First-principles data

Task: estimate the DD-PBE0 on HSE06 geometries result for aluminum-site carbon (C<sub>Al</sub>) in w-aluminum nitride (charge 0, spin 1/2, about Cs symmetry, nucleus: C with 3 N at 1.48 to 1.49 Å, part of the defect and with the most spin).
Answer: isotropic HFCC for ¹³C 120 MHz, dipolar part of the ¹³C hyperfine interaction, (A∥ − A<sub>iso</sub>)/2 75.2 MHz and N↑ − N↓ in the atom's Voronoi cell 0.638 electrons

Q: What does CCSD(T)-corrected RPA+rSE//r2SCAN+rVV10 give for AlCl3 adsorbed on α-cristobalite SiO2(101) with 4.9 Si-CH3 per nm² (coverage 0.61 × 10¹⁴ cm⁻², molecular state) (remark: not checked against measurements; counts from the monomer, though the vapour can be largely dimers)?
A: The adsorption energy (negative if bound) is -0.77 eV.

Q: What does HSE give for a Si dangling bond (backed by three Si, a centre of the Pb family) near the interface of Si<sub>4</sub>O<sub>5</sub>N<sub>2</sub> on (001)-oriented Si (0.9 Å into the Si from interface 1, total charge -1, reaction: Si-H + H in a bond of the channel → bare Si + H2) (remark: one path at one site in one model; the bonds that change differ from those named; this method missed its lab check)?
A: The energy of the initial state relative to the neutral dangling bond alone, H2 in the gas and an electron at the conduction edge of Si is 0.13 eV, the energy of the transition state relative to the neutral dangling bond alone, H2 in the gas and an electron at the conduction edge of Si is 0.86 eV and the energy of the final state relative to the neutral dangling bond alone, H2 in the gas and an electron at the conduction edge of Si is 0.58 eV.

Q: What does transition-state theory on PBEsol with r2SCAN+rVV10's prefactor give for a lone molybdenum adatom at a close-packed step on Mo(110) whose edge has magnesium in every second site (remark: the same calculation in r2SCAN+rVV10 missed its lab check on barriers; the adatom is metastable, as it's lower once it enters or rearranges the surface; the added element's arrangement is assumed; the prefactor is assumed, and may be tenfold off)?
A: The exchange rate per path for step descent at 25 °C is 1600 s⁻¹, the exchange rate per path for step descent at 100 °C is 110000 s⁻¹, the exchange rate per path for step descent at 250 °C is 1.3e+07 s⁻¹ and the exchange rate per path for step descent at 400 °C is 1.8e+08 s⁻¹.

Task: estimate the ωB97X-D3(BJ) result for gaseous ScCl2(NCO)⁻ (doublet, anion of: dichloro(isocyanato)scandium).
Answer: Hirshfeld charge on Sc 0.30 e, Hirshfeld (stockholder) charge of each Cl atom -0.39 e, Hirshfeld charge on the isocyanato ligand -0.51 e, Sc Hirshfeld spin population 0.94, unpaired spin population on each chlorine from Hirshfeld analysis 0.02 and Hirshfeld spin population on the isocyanato ligand 0.02

Q: What does HSE give for carbon-site fluorine (F<sub>C</sub>) in 4H-silicon carbide (P6<sub>3</sub>mc) (4H polytype, charge +2, spin 1/2, on the quasi-cubic site of C, about Cs symmetry, nucleus: Si with 4 C at 1.87 to 1.91 Å, 2.88 Å from the atom with the most spin, mean of 2 alike) (remark: this charge is never the stable one; rough, as it's sensitive to the k-mesh; the isotropic part lacks core polarization)?
A: The A<sub>iso</sub>(²⁹Si) is -29.3 MHz and the anisotropic part b of the silicon-29 hyperfine interaction (where A∥ = a + 2b) is -1.27 MHz.

Q: What does rev-vdW-DF2//r2SCAN+rVV10 give for the ligand transfer Cl* + Si(CH3)3(NMe2) → NMe2* + SiCl(CH3)3, which hands NMe2 to a top Ni atom (originally bonded to 5 Cl) on (10-14) surface of NiCl<sub>2</sub> (1.44 nm² cell) (remark: r2SCAN+rVV10 missed its lab check on barriers; includes a rearrangement after desorption; its electronic state is in doubt)?
A: The maximum energy climb along the path through desorption, from any state to a later one is 1.61 eV.

Task: estimate the r2SCAN on HSE06 geometries result for interstitial tungsten (W<sub>i</sub>) in monoclinic hafnium oxide (charge -1, spin 1/2, about C1 symmetry, nucleus: O with 1 W at 2.11 Å and 3 Hf at 2.11 to 2.17 Å, 2.11 Å from the atom with the most spin).
Answer: ¹⁷O NQCC -2.25 MHz and N↑ − N↓ in the atom's Voronoi cell 0.049 electrons

Task: estimate the optB88-vdW//rev-vdW-DF2 result for the carbon-depositing step CCHCHCHC* → CHCHCHC* + C* on the (10-11) face of ruthenium (remark: not checked against measurements).
Answer: energy change of the surface reaction, each species adsorbed on its own -0.32 eV

Q: What does r2SCAN-D4//ωB97X-D3(BJ) give for the gas-phase dissociative electron attachment e⁻ + InH2(OMe) → InH(OMe)⁻ + H (remark: not checked against measurements)?
A: The thermodynamic energy threshold E<sub>thr</sub> at 0 K is 1.07 eV.

Q: What does RPBE give for C54 TiSi<sub>2</sub> with Cl substituted on Si sites at the (011) twin boundary (one solute atom per 1.13 nm², with a the shortest axis and c the longest) (remark: not checked against measurements; the fracture surfaces are metastable)?
A: The solute-induced change in the work of separation per solute atom in the Rice-Wang model, lowest-energy site on either fracture surface (negative = embrittling) is -3.97 eV.

Q: What does ωB97M-V/SMD//B3LYP-D4 give for the aqueous cleavage of the Ge-H bond of GeH(SiH3)2-H (a cluster model of SiGe) by F⁻ (3 further explicit waters, etchant at 1 mol/L, direct path with no adduct) (remark: this method missed its lab check)?
A: The Gibbs free energy of association of the separated reactants into the reactant complex at 25 °C is 36.3 kJ/mol, the ΔG(separated reactants → TS) at 25 °C for Ge–H rupture accompanied by Ge–O formation and H transfer is 182.7 kJ/mol and the ΔG(separated reactants → product complex) at 25 °C is 54.8 kJ/mol.

Task: estimate the B2GP-PLYP-D3(BJ)//ωB97X-D3(BJ) result for the separation of gas-phase W(C<sub>6</sub>H<sub>6</sub>) into neutral W and C<sub>6</sub>H<sub>6</sub> fragments (remark: not checked against measurements; a ground state's spin is unsure).
Answer: BDE at 0 K 2.48 eV

Task: estimate the r²SCAN result for an O atom (bonded to 4 In; 3.49 Å from the defect) (the lower in coupling of 2 such) at interstitial H (charge +1; as a hydroxyl; nearest metals In at 2.4 Å, In at 2.4 Å, In at 2.8 Å, In at 2.9 Å and In at 3.3 Å) in a-In<sub>2</sub>O<sub>3</sub> (remark: such values missed their lab check; a learned potential made the glass; the sign means little, as η is near 1).
Answer: NQCC C_Q for ¹⁷O -2.34 MHz and asymmetry η<sub>Q</sub> of the quadrupole coupling tensor 0.90

Q: What does HSE06 on r2SCAN geometries give for a Ga atom (bonded to 4 O; 3.78 Å from the defect) at interstitial H (charge -1; as a hydroxyl; nearest metals In at 2.6 Å, In at 2.6 Å, In at 2.6 Å, In at 2.8 Å and In at 3.1 Å) in amorphous oxide of In and Ga in the atomic ratio 3:1 (remark: such values missed their lab check; a learned potential made the glass; it may ionize in a larger cell; metals trap two of the electrons, and in HSE06 such forms are almost never as stable as charge +1; includes a lasting rearrangement of the glass)?
A: The quadrupole interaction constant C_Q of the ⁷¹Ga nucleus is -21.0 MHz.

Task: estimate the r²SCAN result for a Ga atom (bonded to 4 O; to 5 O without the defect; 2.19 Å from the defect) at an O vacancy holding one H (charge +1; as H on metal; the missing O was bonded to 1 In, 1 Ga and 2 Zn; nearest metals Zn at 2.0 Å, Zn at 2.0 Å, Ga at 2.2 Å, In at 2.9 Å and Zn at 3.1 Å) in amorphous oxide with a metal composition of In:Ga:Zn = 2:1:2 (remark: not checked against measurements; a learned potential made the glass; includes a lasting rearrangement of the glass; without the cell's charged background, about 0.2 eV higher per unit of positive charge; with the core hole its sign may differ).
Answer: Ga 1s XPS binding energy shift (initial-state approximation) referenced to the mean of all Ga sites in the defect-free film 0.41 eV and initial-state Ga 1s core-level shift (CLS) from the same atom's binding energy in the pristine structure 0.67 eV

Q: What does r2SCAN-D4/SMD//B3LYP-D4 with 12 explicit outer waters give for the aqueous equilibrium [Ti(OH)4(H2O)2] + C6H13NO4 ⇌ [Ti(C6H11NO4)(OH)2] + 4 H2O (ligand, in any protonation state: bicinate) (remark: not checked against measurements, and ωB97M-V/SMD's mean absolute error on binding constants is 1.8 log units)?
A: The base-10 logarithm of the equilibrium constant at 25 °C is 11.9.

Task: estimate the ωB97M(2)//PBE0-D3(BJ) result for the gas-phase reaction GeMe3(iPr) → GeHMe3 + propene (remark: not checked against measurements).
Answer: enthalpy of activation at 298 K (one step) 402.5 kJ/mol

Task: estimate the HSE result for tetragonal (P42/nmc) Hf0.5Zr0.5O2 with S on 6.25% of the anion sites (stress-free, one quasi-random Hf16Zr16O60S4 cell) (remark: the same calculation in r2SCAN+rVV10 missed its lab check; the tetragonal cell is distorted, and is tetragonal only on average).
Answer: mean strain-clamped static permittivity, electronic plus ionic 43.0, lowest principal clamped static permittivity ε^S 20.9, intermediate principal static dielectric constant at constant strain 35.9 and largest eigenvalue of the static dielectric tensor at fixed strain 72.1

Task: estimate the r2SCAN with semicore states result for a Zn atom (bonded to 4 O at 1.93 to 2.06 Å) in amorphous oxide with a metal composition of In:Ga:Zn = 4:2:3 (defect-free, quenched sample 4) (remark: such values missed their lab check; a learned potential made the glass).
Answer: ⁶⁷Zn quadrupolar coupling constant C_Q 24.2 MHz

Task: estimate the harmonic transition-state theory on rev-vdW-DF2 result for the reaction CH2N* → CH2* + N* on Ru/Si-terminated CsCl-type RuSi(110) (remark: this method missed its lab check on barriers).
Answer: log10(k<sub>1</sub>/s⁻¹), forward step, T = 200 °C -8.7, log10(k<sub>1</sub>/s⁻¹), forward step, T = 300 °C -4.9, log10(k<sub>1</sub>/s⁻¹), forward step, T = 400 °C -2.2 and log10 of the reverse rate constant in s⁻¹ at 300 °C, per site at unit coverages 2.6

Q: What does scalar-relativistic CCSD(T) give for an isolated pair of neutral Ge and Nb atoms (lowest electronic state found, head-on collision, by centre-of-mass energy) (remark: not checked against measurements)?
A: The minimum internuclear distance at a collision energy of 1000 eV is 0.616 angstrom and the minimum internuclear distance at a collision energy of 3000 eV is 0.4386 angstrom.

Task: estimate the RPBE result for a lone tungsten adatom on a pseudomorphic Ag monolayer film on Pt(111) (remark: not checked against measurements; the added element's arrangement is assumed).
Answer: ΔE<sub>hop</sub>, easy direction 0.035 eV

Task: estimate the LAK result for hexagonal Na<sub>2</sub>CdSn (P6<sub>3</sub>/mmc) (r2SCAN structure) (remark: its Fermi surface is small, so slight doping could change this greatly).
Answer: ρ₀λ product along a (constant mean free path approximation) 265 ×10⁻¹⁶ Ω m², c-axis ρ₀λ figure of merit in the constant-mean-free-path approximation 1090 ×10⁻¹⁶ Ω m² and resistivity times electron mean free path (same λ for all states, from the directional mean of the conductivity) 355 ×10⁻¹⁶ Ω m²

Q: What does transition-state theory on optB88-vdW//r2SCAN+rVV10 give for (cyclopentadienyl)trimethoxohafnium adsorbed on bare Cu(111) (0.88 nm² cell) (remark: not checked against measurements)?
A: The activation energy for molecular desorption from the Arrhenius equation at 250 °C is 0.97 eV, the log10 of the rate coefficient for molecular desorption in s⁻¹ at 150 °C is 8.6, the log10 of the rate coefficient for molecular desorption in s⁻¹ at 250 °C is 10.8 and the log10 of the rate coefficient for molecular desorption in s⁻¹ at 350 °C is 12.3.

Q: What does transition-state theory on rev-vdW-DF2//r2SCAN+rVV10 give for the reaction MoO2Cl2 → MoO2Cl2* (between the inhibitors) at a full inhibitor layer of acetylacetone (enol) (bound by Hacac → C5H7O2* + ½ H2; 3.4 per nm²), less one molecule per cell, on TiN(100) (clean surface) (1.78 nm² cell, gas at 10 Pa) (remark: not checked against measurements; from a constrained structure, not a true saddle; the top may be a constrained point on the way into the layer; with estimated vibrations)?
A: The log10 of the reverse rate constant in s⁻¹ at 400 °C is -8.8 and the decadic logarithm of the reaction probability per incident molecule at 400 °C is -1.1.

Task: estimate the PBEsol on HSE06 geometries result for interstitial hydrogen adjacent to gallium-site iron (H<sub>i</sub>–Fe<sub>Ga</sub>) in beta-gallium oxide (charge +1, spin 5/2, on the Ga site with 6 O at a mean 2.00 Å, about Cs symmetry, nucleus: H with 1 O at 1.05 Å, part of the defect, 2.49 Å from the atom with the most spin).
Answer: isotropic hyperfine constant a of the ¹H nucleus -0.12 MHz, ¹H anisotropic hyperfine constant b (A∥ = a + 2b) 4.34 MHz and N↑ − N↓ in the atom's Voronoi cell 0.004 electrons

Task: estimate the HSE result for interstitial H near the interface of HfO2/SiO2 on Si(110) (2.7 Å into the amorphous SiO2 from interface 4, the lower (110) face of Si against SiO2, bonded to 1 O at charge +1, bonded to 1 H at charge -1) (remark: one site in one model; the defect moves or rebonds away from this site; this method missed its lab check).
Answer: A<sub>iso</sub>(29Si) of the atom with the highest spin population, q = 0 -240.6 MHz

Q: What does r2SCAN+rVV10 give for an isolated slab with 6 metal-atom layers built from bulk P21/c ZrO<sub>2</sub> in the (001) orientation (at -1.5% biaxial strain, bare) (remark: this method missed its lab check)?
A: The percentage change from bulk in the separation of cation layers 1 and 2 (labelled from the surface inwards, mean of upper and lower faces) is 1.3 %, the percentage change from bulk in the separation of cation layers 2 and 3 (labelled from the surface inwards, mean of upper and lower faces) is 1.0 % and the percentage change from bulk in the separation of cation layers 3 and 4 (labelled from the surface inwards, mean of upper and lower faces) is 0.9 %.

Q: What does r2SCAN+rVV10//rev-vdW-DF2 give for scission of surface-bound Rh(CH<sub>2</sub>CHCH<sub>2</sub>)(CO)<sub>2</sub> into surface-bound Rh(CO)<sub>2</sub> and CH<sub>2</sub>CHCH<sub>2</sub> on Rh(111) (remark: the same calculation in rev-vdW-DF2 missed its lab check; DFT didn't follow the whole path; the slab's lower magnetic state isn't used)?
A: The forward activation barrier from the adsorbed reactant is 0.50 eV and the E<sub>a</sub>,app (from the gas-phase reactant) is -3.28 eV.

Q: What does scalar-relativistic r2SCAN give for an isolated pair of neutral Sc and Bi atoms (lowest electronic state found, the interaction energy over the bare nuclei's repulsion) (remark: not checked against measurements)?
A: The screening function Φ(R = 0.3 Å) is 0.118, the screening function Φ(R = 0.35 Å) is 0.0921, the screening function Φ(R = 0.4 Å) is 0.0724, the screening function Φ(R = 0.45 Å) is 0.0578, the screening function Φ(R = 0.5 Å) is 0.0470 and the screening function Φ(R = 0.6 Å) is 0.0318.

Task: estimate the r2SCAN on r2SCAN+rVV10 geometries result for the reaction Mg-O + H2O → Mg-OH + H-O of one molecule with one Mg-O bond in CaMgSi<sub>2</sub>O<sub>6</sub> (amorphous) (at one 2.01 Å bond picked as typical, with the attacked Mg bonded to 6 O, and the leaving O to 1 Si, 2 Mg and 1 Ca at angles of 100°, 110° and 126° to the bond) (remark: barely checked against measurements; a learned potential made the glass; other bonds change too; probably about 0.2 eV too low, to judge by coupled cluster on molecules; the search is unsure in glasses with a metal; the attacked bond doesn't fully break).
Answer: ΔE‡ (relative to the separated gas molecule and glass) 1.21 eV